Computed values

formula & space group & theory & E_surf [J/m2] \\
\hline
(103)-oriented Pd2LuSi2 surface & I4/mmm & r²SCAN & 1.4 \\